We ran HSE on the (Ti_{Mg}–v_{O}) defect complex in MgO (charge -1, spin 3/2, about C4v symmetry, nucleus: Mg with 5 O at 2.12 to 2.13 Å, 3.92 Å from the atom with the most spin) (remark: the isotropic part lacks core polarization) and found that its isotropic ²⁵Mg hyperfine coupling a is 5.35 MHz and its axial ²⁵Mg hyperfine coupling b (A∥ = a + 2b) is 0.17 MHz.